First-principles data

Q: What does r2SCAN+rVV10 give for Cs2Hg3Te4 (space group P42/mcm, tetragonal) (non-spin-polarized)?
A: The bulk modulus B is 20 GPa.

Q: What does DFT-PBE give for Sc2Ni3Si (space group P63/mmc, hexagonal)?
A: The bulk modulus B is 143 GPa.

Q: What does DFT-PBE give for YNiZn (space group Pnma, orthorhombic)?
A: The bulk modulus B is 87 GPa.

Q: What does r2SCAN+rVV10 give for Bi2MgTe4 (space group R-3m, rhombohedral)?
A: The bulk modulus B is 32 GPa.